When monoclinic PbBeSi2O6 in C2/c, #15 is calculated with r²SCAN, the m_e* (21° from [001]) is 0.87 m_e, the electron effective mass m_e* at 10° to [101] is 1.7 m_e and the m_e*[010] is 1.8 m_e.
We ran r²SCAN+rVV10 on monoclinic C7H8N2O in P2_1, #4 and found that its m_e* at 4° from a is 1.2 m_e, its electron effective mass m_e* at 4° from the (001) normal is 6.3 m_e and its m_e*[010] is 13 m_e.